Calculated properties

At the r2SCAN-D4/SMD//B3LYP-D4 with no outer waters and a literature proton hydration energy level, the aqueous acid–base equilibrium [Sn(C2H4NO2)(OH)3(H2O)] ⇌ H⁺ + [Sn(C2H4NO2)(OH)4]⁻ (ligand, in any protonation state: glycinate) (remark: the same calculation in ωB97M-V/SMD missed its lab check; the method's mean absolute error on like measurements is 4.0 log units) shows an acid dissociation constant (pKa) at 25 °C of 5.0.
According to ωB97M-V/C-PCM//B3LYP-D4 with no outer waters and a literature proton hydration energy, the aqueous-phase deprotonation [Ru(C2H8N2)2(H2O)2]³⁺ → [Ru(C2H8N2)2(OH)(H2O)]²⁺ + H⁺ (ligand, in any protonation state: ethylenediamine) (remark: the same calculation in ωB97M-V/SMD missed its lab check) has an acid dissociation constant (pKa) at 25 °C of -6.3.
According to ωB97M-V/SMD//B3LYP-D4 with no outer waters and a literature proton hydration energy, the aqueous acid–base equilibrium [Fe(C2H6O7P2)(H2O)4] ⇌ H⁺ + [Fe(C2H5O7P2)(H2O)4]⁻ (ligand, in any protonation state: 1-hydroxyethane-1,1-diphosphonate) (remark: this method missed its lab check; the method's mean absolute error on like measurements is 4.1 log units) has an acid dissociation constant (pKa) at 25 °C of 4.5 and a ΔG°_rxn(25 °C) of 25.8 kJ/mol.
At the ωB97M-V/SMD//B3LYP-D4 with 12 explicit outer waters level, the aqueous equilibrium [WO2(C2HO4)(C2H2O4)(OH)(H2O)] ⇌ [WO2(C2HO4)(C2O4)(H2O)]⁻ + H2O + H⁺ (ligand, in any protonation state: oxalate) (remark: this method missed its lab check; the method's mean absolute error on like measurements is 1.6 log units; a species may have a lower form) shows an acid dissociation constant (pKa) at 25 °C of -6.1 and a ΔG°_rxn(25 °C) of -35.0 kJ/mol.